crystal, space group, system, functional, remark, result
hexagonal Fe3PbSi2, P-6m2, -, MACE-MPA-0 (machine-learned potential), -, bulk modulus B0 130 GPa
rhombohedral ordered Cd0.5Zn0.5S0.75Se0.25, R3m, -, HSE06 hybrid DFT, -, calculated minimum direct energy gap 2.185 eV; hole eff. mass (directional harmonic avg.) 0.388 m₀
cubic Li3SbS4, P-43m, "(001) in-plane biaxial strain of +1%, no out-of-plane cell relaxation", r2SCAN+SOC, -, ΔE vs. the undeformed cell 0.914 meV/atom; mean in-plane normal stress in the tension-positive convention 0.663 GPa
tetragonal Cr3MnGa2, P4mm, -, HSE03, -, bulk modulus B0 214 GPa
hexagonal CuAl, P6/mmm, lattice fixed to that of NiAl, SCAN, -, density of electronic states g(E) within roughly 0.2 eV on either side of the Fermi level 0.253 states/eV per atom
tetragonal ordered ZnGe0.5Si0.5N2, I-42m, -, HSE06 hybrid DFT, -, volume per atom 11 Å³ per atom
MoIr, P4/mmm, -, vdW-DF2, -, density of electronic states g(E) within roughly 0.2 eV on either side of the Fermi level 0.588 states/eV per atom; average electron speed at the Fermi level 6.777 10⁵ m/s
monoclinic ordered In0.8Al0.2Sb0.6P0.4, Cm, "(001) in-plane biaxial strain of +1%, no out-of-plane cell relaxation", r2SCAN meta-GGA, without LO-TO splitting, highest optical phonon frequency at Γ 394 cm^-1
rhombohedral ordered AlAs0.6Sb0.4, R3m, -, rev-vdW-DF2, doubtful: it includes the strain energy of another functional's geometry, formation enthalpy -0.3 eV per atom
orthorhombic La2CuSbS5, Ima2, -, HSE06 hybrid DFT, without LO-TO splitting, highest optical phonon frequency at Γ 350 cm^-1
tetragonal Ni2B, I4/mcm, -1.2% [001] uniaxial strain, AM05, -, density of electronic states g(E) within roughly 0.2 eV on either side of the Fermi level 0.628 states/eV per atom
tetragonal NbWAl, I4mm, -, PBEsol+DMFT, -, calculated band-gap energy 0.0 eV
tetragonal ordered SrS0.75Se0.25, P4/mmm, external pressure of 0.5 GPa, r2SCAN+D4, without LO-TO splitting, highest optical phonon frequency at Γ 249 cm^-1
triclinic ZnIn3AsTe4, P1, -, SCAN+rVV10, -, volume per atom 32 Å³ per atom
rhombohedral ordered AlP0.8Sb0.2, R3m, -, DFT (PBEsol), -, Debye temperature from elastic constants 431.3 K
tetragonal CaZnAl6, P4/mmm, -, HSE06 hybrid DFT, -, calculated band-gap energy 0.0 eV